Calculated properties

When substitutional La on the Zr site next to substitutional W on the Hf site in ordered Hf₀.₅Zr₀.₅O₂ (Pc) (polar orthorhombic phase, Hf and Zr in alternate (001) planes, charge -3, spin 1, about C1 symmetry, nucleus: O with 1 Hf at 2.06 Å, 1 W at 2.11 Å, 1 Zr at 2.12 Å and 1 La at 2.65 Å, 2.11 Å from the atom with the most spin) is calculated with HSE06 hybrid DFT, the principal ¹⁷O hyperfine value (smallest in size) is -0.94 MHz, the principal ¹⁷O hyperfine value (middle in size) is -1.24 MHz, the principal ¹⁷O hyperfine value (largest in size) is 7.38 MHz and the core-polarization part of the isotropic ¹⁷O hyperfine coupling is 1.81 MHz.
When substitutional Zn on the Hf site in hafnon (hafnium silicate) (charge -1, spin 1/2, about Cs symmetry, nucleus: O with 1 Si at 1.61 Å and 2 Hf at 2.12 to 2.25 Å, 2.67 Å from the atom with the most spin, mean of 2 alike) is calculated with HSE06 hybrid DFT (remark: this charge is never the stable one), the principal ¹⁷O hyperfine value (smallest in size) is 3.48 MHz, the principal ¹⁷O hyperfine value (middle in size) is 3.73 MHz, the principal ¹⁷O hyperfine value (largest in size) is -8.81 MHz and the core-polarization part of the isotropic ¹⁷O hyperfine coupling is 3.25 MHz.
We ran HSE06 hybrid DFT on Sb on La's site in hexagonal La2O3 (P-3m1) (charge -1, spin 1/2, about Cs symmetry, nucleus: O with 1 Sb at 2.16 Å and 3 La at 2.34 to 2.48 Å, 2.16 Å from the atom with the most spin, mean of 2 alike) (remark: this charge is never the stable one) and found that its principal ¹⁷O hyperfine value (smallest in size) is -14.1 MHz, its principal ¹⁷O hyperfine value (middle in size) is -14.6 MHz, its principal ¹⁷O hyperfine value (largest in size) is -52.1 MHz and its core-polarization part of the isotropic ¹⁷O hyperfine coupling is 10.2 MHz.
We ran HSE06 hybrid DFT on substitutional Ru on the Zn site in zinc oxide (charge 0, spin 2, about Cs symmetry, nucleus: O with 4 Zn at 1.96 to 1.98 Å, 5.0 Å from the atom with the most spin, mean of 4 alike) and found that its principal ¹⁷O hyperfine value (smallest in size) is -0.61 MHz, its principal ¹⁷O hyperfine value (middle in size) is -0.64 MHz, its principal ¹⁷O hyperfine value (largest in size) is -1.09 MHz and its core-polarization part of the isotropic ¹⁷O hyperfine coupling is 0.05 MHz.
When substitutional Sn on the Zr site in monoclinic zirconia (P2₁/c) (charge -1, spin 1/2, about C1 symmetry, nucleus: O with 3 Zr at 2.13 to 2.23 Å and 1 Sn at 2.34 Å, 2.34 Å from the atom with the most spin) is calculated with HSE06 hybrid DFT (remark: this charge is never the stable one), the principal ¹⁷O hyperfine value (smallest in size) is -43.0 MHz, the principal ¹⁷O hyperfine value (middle in size) is -43.2 MHz, the principal ¹⁷O hyperfine value (largest in size) is -64.6 MHz and the core-polarization part of the isotropic ¹⁷O hyperfine coupling is 5.06 MHz.
When substitutional Ba on the Hf site next to substitutional Sn on the Hf site in monoclinic hafnium oxide (charge -1, spin 1/2, about C1 symmetry, nucleus: O with 1 Sn at 1.99 Å, 1 O at 2.04 Å, 2 Hf at 2.08 to 2.85 Å and 1 Ba at 2.48 Å, 2.04 Å from the atom with the most spin) is calculated with HSE06 hybrid DFT, the principal ¹⁷O hyperfine value (smallest in size) is 0.17 MHz, the principal ¹⁷O hyperfine value (middle in size) is -1.00 MHz, the principal ¹⁷O hyperfine value (largest in size) is -215 MHz and the core-polarization part of the isotropic ¹⁷O hyperfine coupling is 61.7 MHz.
We ran HSE06 hybrid DFT on substitutional Ca on the Y site next to a H interstitial defect in bixbyite yttrium oxide (charge -1, spin 1/2, on the Y site with 6 O at a mean 2.28 Å, about C1 symmetry, nucleus: O with 1 H at 2.09 Å, 3 Y at 2.24 to 2.32 Å and 1 Ca at 2.38 Å, 2.09 Å from the atom with the most spin) (remark: this charge is never the stable one) and found that its principal ¹⁷O hyperfine value (smallest in size) is -15.0 MHz, its principal ¹⁷O hyperfine value (middle in size) is -15.5 MHz, its principal ¹⁷O hyperfine value (largest in size) is -115 MHz and its core-polarization part of the isotropic ¹⁷O hyperfine coupling is 28.6 MHz.
We ran HSE06 hybrid DFT on Hf on Al's site next to interstitial H in θ-Al2O3 (C2/m) (charge +1, spin 1/2, on the Al site with 6 O at a mean 1.93 Å, about Cs symmetry, nucleus: O with 1 H at 1.09 Å and 3 Al at 1.83 to 2.01 Å, 1.09 Å from the atom with the most spin) (remark: this charge is never the stable one) and found that its principal ¹⁷O hyperfine value (smallest in size) is -145 MHz, its principal ¹⁷O hyperfine value (middle in size) is -145 MHz, its principal ¹⁷O hyperfine value (largest in size) is -207 MHz and its core-polarization part of the isotropic ¹⁷O hyperfine coupling is 15.0 MHz.
We ran HSE06 hybrid DFT on substitutional Ca on the Ga site next to a vacant O site in β-gallium oxide (C2/m) (charge 0, spin 1/2, on the O site with 3 Ga at a mean 1.91 Å and the Ga site with 6 O at a mean 2.00 Å, about C1 symmetry, nucleus: O with 4 Ga at 1.86 to 2.07 Å, 1.86 Å from the atom with the most spin) (remark: this charge is never the stable one) and found that its principal ¹⁷O hyperfine value (smallest in size) is -27.0 MHz, its principal ¹⁷O hyperfine value (middle in size) is -27.3 MHz, its principal ¹⁷O hyperfine value (largest in size) is -48.8 MHz and its core-polarization part of the isotropic ¹⁷O hyperfine coupling is 5.33 MHz.
We ran HSE06 hybrid DFT on substitutional Hf on the Ge site next to substitutional N on the O site in α-quartz germanium dioxide (P3₁21) (charge +1, spin 1, about C1 symmetry, nucleus: O with 2 Ge at 1.74 Å, 3.04 Å from the atom with the most spin) and found that its principal ¹⁷O hyperfine value (smallest in size) is -2.79 MHz, its principal ¹⁷O hyperfine value (middle in size) is -2.86 MHz, its principal ¹⁷O hyperfine value (largest in size) is -6.21 MHz and its core-polarization part of the isotropic ¹⁷O hyperfine coupling is 0.64 MHz.
We ran HSE06 hybrid DFT on substitutional Os on the Si site in alpha-quartz silica (P3₂21) (charge -1, spin 3/2, about C2 symmetry, nucleus: O with 2 Si at 1.61 to 1.63 Å, 3.47 Å from the atom with the most spin, mean of 2 alike) and found that its principal ¹⁷O hyperfine value (smallest in size) is 0.22 MHz, its principal ¹⁷O hyperfine value (middle in size) is 0.82 MHz, its principal ¹⁷O hyperfine value (largest in size) is 0.87 MHz and its core-polarization part of the isotropic ¹⁷O hyperfine coupling is 0.01 MHz.